DFT results

formula, case, functional, remark, energy relative to the Pbcm structure [meV/atom]
beta-PbO, Pca2_1 starting structure, r2SCAN+rVV10, doubtful: it includes the strain energy of another functional's geometry, -0.010